First-principles data

compound  case  method  remark  proposed-path barrier height above the adsorbed initial state [eV]
the reaction SiH3CH3* → SiH2CH3* + H* on Si-terminated NbSi2(10-12) precovered with 9.1 Cl per nm²  1.53 nm² cell  optB88-vdW//rev-vdW-DF2  the same calculation in rev-vdW-DF2 missed its lab check on clean surfaces' barriers; the surface itself rearranges; an adsorbed state may be short-lived; the layer has a lower arrangement that the search missed; the layer rearranges into a higher form than its reference, and a lower one may exist; the search may have missed a lower arrangement of the layer; may include a further rebuilding of the surface; the barrier may be far too high, as the top wasn't joined to the reactant; getting through the layer probably has a higher barrier; no saddle, as the path falls straight to the products  0.75